Simulation summary

crystal  system  functional  remark  result
gaseous Fe(dmbd)(CO)2  name: dicarbonyl(2,3-dimethylbutadiene)iron  binary-encounter-Bethe (BEB) theory on G0W0 levels//ωB97X-D3(BJ)  not checked against measurements; a ground state's spin is unsure  total ionisation cross section σ_ion for 8 eV electrons 0.134 Å²; total ionisation cross section σ_ion for 10 eV electrons 0.853 Å²; total ionisation cross section σ_ion for 12 eV electrons 1.81 Å²; total ionisation cross section σ_ion for 15 eV electrons 3.85 Å²; total ionisation cross section σ_ion for 20 eV electrons 9.04 Å²; total ionisation cross section σ_ion for 30 eV electrons 17.2 Å²
gaseous HfCp2F  name: bis(cyclopentadienyl)fluorohafnium  binary-encounter-Bethe (BEB) theory on G0W0 levels//ωB97X-D3(BJ)  not checked against measurements  total ionisation cross section σ_ion for 8 eV electrons 0.617 Å²; total ionisation cross section σ_ion for 10 eV electrons 1.62 Å²; total ionisation cross section σ_ion for 12 eV electrons 3.29 Å²; total ionisation cross section σ_ion for 15 eV electrons 6.43 Å²; total ionisation cross section σ_ion for 20 eV electrons 12.6 Å²; total ionisation cross section σ_ion for 30 eV electrons 21.5 Å²
gaseous SiMe2(NEt2)  name: (diethylamido)dimethylsilicon  binary-encounter-Bethe (BEB) theory on G0W0 levels//ωB97X-D3(BJ)  not checked against measurements  total ionisation cross section σ_ion for 8 eV electrons 0.264 Å²; total ionisation cross section σ_ion for 10 eV electrons 0.813 Å²; total ionisation cross section σ_ion for 12 eV electrons 1.60 Å²; total ionisation cross section σ_ion for 15 eV electrons 3.98 Å²; total ionisation cross section σ_ion for 20 eV electrons 9.64 Å²; total ionisation cross section σ_ion for 30 eV electrons 17.6 Å²
gaseous In(vinyl)2  name: divinylindium  binary-encounter-Bethe (BEB) theory on G0W0 levels//ωB97X-D3(BJ)  not checked against measurements  total ionisation cross section σ_ion for 8 eV electrons 0.132 Å²; total ionisation cross section σ_ion for 10 eV electrons 0.556 Å²; total ionisation cross section σ_ion for 12 eV electrons 1.68 Å²; total ionisation cross section σ_ion for 15 eV electrons 3.59 Å²; total ionisation cross section σ_ion for 20 eV electrons 6.86 Å²; total ionisation cross section σ_ion for 30 eV electrons 11.4 Å²
gaseous TeMe2  name: dimethyltellurium  binary-encounter-Bethe (BEB) theory on G0W0 levels//ωB97X-D3(BJ)  not checked against measurements  total ionisation cross section σ_ion for 8 eV electrons 0.117 Å²; total ionisation cross section σ_ion for 10 eV electrons 0.921 Å²; total ionisation cross section σ_ion for 12 eV electrons 1.92 Å²; total ionisation cross section σ_ion for 15 eV electrons 3.53 Å²; total ionisation cross section σ_ion for 20 eV electrons 6.46 Å²; total ionisation cross section σ_ion for 30 eV electrons 10.1 Å²
gaseous Co(CO)2(NO)(PH3)  name: dicarbonyl(nitrosyl)(phosphine)cobalt  binary-encounter-Bethe (BEB) theory on Hartree-Fock orbitals with an ωB97M-V threshold  not checked against measurements; its ionization threshold is unsure; spin-contaminated  total ionisation cross section σ_ion for 8 eV electrons 0.0622 Å²; total ionisation cross section σ_ion for 10 eV electrons 0.494 Å²; total ionisation cross section σ_ion for 12 eV electrons 0.914 Å²; total ionisation cross section σ_ion for 15 eV electrons 1.68 Å²; total ionisation cross section σ_ion for 20 eV electrons 3.73 Å²
gaseous ZrMe(OMe)  name: methoxo(methyl)zirconium  binary-encounter-Bethe (BEB) theory on G0W0 levels//ωB97X-D3(BJ)  not checked against measurements; a ground state's spin is unsure  total ionisation cross section σ_ion for 8 eV electrons 0.750 Å²; total ionisation cross section σ_ion for 10 eV electrons 1.71 Å²; total ionisation cross section σ_ion for 12 eV electrons 2.86 Å²; total ionisation cross section σ_ion for 15 eV electrons 4.73 Å²; total ionisation cross section σ_ion for 20 eV electrons 7.83 Å²; total ionisation cross section σ_ion for 30 eV electrons 11.7 Å²
gaseous ZrCp  name: (cyclopentadienyl)zirconium  binary-encounter-Bethe (BEB) theory on Hartree-Fock orbitals with an ωB97M-V threshold  not checked against measurements; a ground state's spin is unsure  total ionisation cross section σ_ion for 8 eV electrons 2.76 Å²; total ionisation cross section σ_ion for 10 eV electrons 4.60 Å²; total ionisation cross section σ_ion for 12 eV electrons 6.45 Å²; total ionisation cross section σ_ion for 15 eV electrons 8.60 Å²; total ionisation cross section σ_ion for 20 eV electrons 11.9 Å²
gaseous Rh(MeCp)(C2H4)2  name: bis(ethylene)(methylcyclopentadienyl)rhodium  binary-encounter-Bethe (BEB) theory on G0W0 levels//ωB97X-D3(BJ)  not checked against measurements  total ionisation cross section σ_ion for 8 eV electrons 0.185 Å²; total ionisation cross section σ_ion for 10 eV electrons 1.52 Å²; total ionisation cross section σ_ion for 12 eV electrons 3.55 Å²; total ionisation cross section σ_ion for 15 eV electrons 7.50 Å²; total ionisation cross section σ_ion for 20 eV electrons 14.9 Å²; total ionisation cross section σ_ion for 30 eV electrons 25.4 Å²
gaseous MgCp  name: (cyclopentadienyl)magnesium  binary-encounter-Bethe (BEB) theory on G0W0 levels//ωB97X-D3(BJ)  not checked against measurements  total ionisation cross section σ_ion for 8 eV electrons 0.377 Å²; total ionisation cross section σ_ion for 10 eV electrons 1.50 Å²; total ionisation cross section σ_ion for 12 eV electrons 2.76 Å²; total ionisation cross section σ_ion for 15 eV electrons 4.73 Å²; total ionisation cross section σ_ion for 20 eV electrons 7.97 Å²; total ionisation cross section σ_ion for 30 eV electrons 12.2 Å²
gaseous Ru(acac)3  name: tris(acetylacetonato)ruthenium  binary-encounter-Bethe (BEB) theory on Hartree-Fock orbitals with an ωB97M-V threshold  not checked against measurements  total ionisation cross section σ_ion for 8 eV electrons 0.0948 Å²; total ionisation cross section σ_ion for 10 eV electrons 0.797 Å²; total ionisation cross section σ_ion for 12 eV electrons 2.08 Å²